Computed values

At the r2SCAN meta-GGA level, Be2B2O5 (Cmc2_1, No. 36) shows an ion-clamped dielectric constant (r²SCAN) of 2.93.

According to r2SCAN+rVV10, Rb3Cd7TlIn3Sb13 (Cm, No. 8) has a signed distance to the hull of all other phases (positive above) of 10 meV/atom.

At the r2SCAN meta-GGA level, a (116)-oriented surface of Nb19Ge5 (Pmmm, No. 47) shows a vacuum work function of 3.8 eV.

At the r2SCAN meta-GGA level, CaHfTeO6 (P312, No. 149) shows a shear modulus of elasticity of 52 GPa and a Young modulus of 134 GPa.